First-principles data

SnPtS2Se2 in P2/m
functional: PBE+D3(BJ)
B0: 43 GPa

D03-ordered AlFe3, at 12 GPa
functional: revTPSS
net magnetization: 1.44 Bohr magnetons per atom
lab value: AlFe3 (Fm-3m) at ambient pressure: saturation moment per atom 1.3 μB

ZrNbO4 in P-4m2, tetragonal
functional: MACE-MPA-0 (machine-learned potential)
lowest optical phonon frequency at Γ (imaginary shown as negative): 39.59 1/cm

Hf3Ti2Zr2Si5 in C2, monoclinic
functional: r²SCAN
lattice parameter a: 9.536 Å
lattice parameter b: 8.527 Å
length of lattice vector c: 5.201 Å
density: 7.494 g/cm³
mean distance to the closest neighbouring atom: 2.722 Å
β angle of the conventional unit cell: 90.83 °